{"formula": "Sb4S3Te3", "case": "Pb-for-Sb substitution (site 2 of 2) in a sheet, 1 of 8 replaced", "xc": "PBE+D3", "computed largest Eg near the Fermi energy [eV]": 0.711, "computed energy of the lowest unoccupied state relative to the highest occupied state [eV]": 0.000}
{"formula": "InGa3Se4", "sg": "P3m1", "case": "Sb substituting for Se (site 3 of 4), under -1% of biaxial strain in the (0001) plane, 6.25% Sb", "xc": "HSE06 hybrid DFT", "computed largest Eg near the Fermi energy [eV]": 0.969, "computed energy of the lowest unoccupied state relative to the highest occupied state [eV]": 0.000}
{"formula": "WN2", "sg": "#227", "case": "Ge-for-N substitution, 1 of 16 replaced", "xc": "DFT (PBE)", "remark": "doubtful", "computed largest Eg near the Fermi energy [eV]": 0.493}
{"formula": "AlB5As6", "sg": "#6", "xc": "DFT (PBEsol)", "a-axis lattice constant [Å]": 6.074, "lattice constant b [Å]": 3.468, "c-axis length [Å]": 8.585}
{"formula": "YB4", "sg": "P4/mbm", "case": "(100) surface, 14.2 Å film", "xc": "r2SCAN meta-GGA", "computed bandgap [eV]": 0.0, "experimental value": "bulk YB4 (tetragonal, P4/mbm): band gap = 0 eV (a metal, no gap)"}
{"formula": "SiGe", "sg": "#194", "case": "neutral Ge-site vacancy, 32-atom host supercell", "xc": "DFT (PBEsol)", "average outward relaxation of the first-neighbor shell around the defect [Å]": -0.171, "maximum host-atom displacement [Å]": 0.398}
{"formula": "FePCl", "sg": "#31", "case": "S-for-Cl substitution, S doping level: 12.5%", "xc": "TPSS", "computed largest Eg near the Fermi energy [eV]": 0.483, "computed energy of the lowest unoccupied state relative to the highest occupied state [eV]": 0.483}
{"formula": "Sn2Si3C4Ge", "sg": "P3m1", "case": "(11-20) surface, 6.9 Å film", "xc": "DFT (PBEsol)", "remark": "doubtful: it includes the strain energy of another functional's geometry", "specific surface energy [J m⁻²]": 1.3}
{"formula": "InMo3", "sg": "#225", "xc": "DFT (PBE)", "DOS near EF (about ±0.4 eV) [states/eV per atom]": 0.975, "G_Hill [GPa]": 41.86, "Young's modulus (Voigt–Reuss–Hill average) [GPa]": 117.5, "Γ-point frequency of the computational cell's topmost phonon branch [cm⁻¹]": 211.1, "Drude plasma energy ħω_p averaged over directions [eV]": 4.557, "ρ × λ (directional average) [10⁻¹⁶ Ω m²]": 10.65}
{"formula": "(001) Cs3HF2 surface", "sg": "#71", "case": "slab thickness = 19.2 Å", "xc": "PBEsol+D3(BJ)", "CBM depth below vacuum [eV]": 0.7}
{"formula": "Ti6CN5", "sg": "#10", "xc": "DFT (PBE)", "DOS near EF (about ±0.4 eV) [states/eV per atom]": 0.382}
{"formula": "(101) KAlTe2 surface", "sg": "#140", "case": "slab thickness = 8.0 Å", "xc": "HSE06@PBE", "computed minimum vertical band gap [eV]": 2.893}
{"formula": "Ga5AlAs6", "sg": "#146", "case": "neutral As-on-Ga antisite (site 3 of 3), 48-atom host supercell, chemical potentials taken from the elemental phases", "xc": "DFT-LDA", "remark": "doubtful: it includes the strain energy of another functional's geometry", "energy of formation [eV]": 1.7}
{"formula": "RbGa3", "sg": "#22", "case": "Si-for-Ga substitution (4-fold site), 1 of 18 replaced", "xc": "DFT (PBE)", "energy of substitution [eV]": 0.7}
{"formula": "Ag2In3", "sg": "P-3m1", "case": "neutral In interstitial, 30-atom cell, In-rich", "xc": "DFT (PBEsol)", "remark": "doubtful: the cells may differ in a second way, such as a distortion that only some of them made, so their differences needn't come from the stated change", "energy of formation [eV]": 0.3}
{"formula": "GeSb2S4", "sg": "#160", "case": "Sn-for-Sb substitution (site 1 of 2), 1 of 8 replaced", "xc": "rev-vdW-DF2", "energy of substitution [eV]": -0.4}